r²SCAN gives TiCrAs (space group No. 189) a site-projected magnetic moment of Ti of -0.55 Bohr magnetons and a site-projected magnetic moment of Cr of 2.55 Bohr magnetons.